Simulation summary

1. Co [P63/mmc], S trapped at a vacancy, ferromagnetic: r2SCAN on rescaled RPBE geometries (remark: not checked against measurements; this functional tends to overestimate metals' moments) log10 of the vacancies per host atom needed to trap half of the S (100 °C) -56.2, log10 of the vacancies per host atom needed to trap half of the S (400 °C) -31.7, log10 of the vacancies per host atom needed to trap half of the S (800 °C) -20.4
2. TiSi2 [Fddd], S at a vacancy trap on the Ti sublattice: PBEsol on rescaled r2SCAN geometries (remark: not checked against measurements; the lowest interstitial has a host atom off its site, which may take a high barrier to reach) log10 of the vacancies per host atom needed to trap half of the S (400 °C) -20.4, log10 of the vacancies per host atom needed to trap half of the S (800 °C) -12.8